Computed values

* the reaction HCl* → Cl* + H* on Mo(110) precovered with 10.7 O per nm², 1.12 nm² cell: harmonic transition-state theory on RPBE//rev-vdW-DF2 (remark: the layer rearranges into a lower form than its reference; the layer has a lower arrangement that the search missed; the saddle is mainly another motion than the bond's breaking) log10 of the reverse reaction rate per site in s⁻¹ at unit coverages and 300 °C -1.7